{"compound": "TiN(111), with a full layer of O in the places of the next N, and H on one O in three", "system": "surface O atom (bonded to 3 Ti, and to B of the adsorbate; level with the adsorbate-free surface's top heavy atom) beside intact adsorbed BF3, coverage 1.08 per nm²", "method": "r2SCAN+rVV10", "remark": "an idealized termination", "shortest O-Ti bond distance [Å]": 2.09, "O-Ti bond length (max) [Å]": 2.10, "O–B(ads) bond length [Å]": 1.52}
{"compound": "clean anatase TiO₂(101)", "system": "surface O atom (bonded to 3 Ti; 1.4 Å below the surface's top heavy atom; one of 6 alike)", "method": "r2SCAN+rVV10", "shortest O-Ti bond distance [Å]": 1.93, "O-Ti bond length (max) [Å]": 2.03}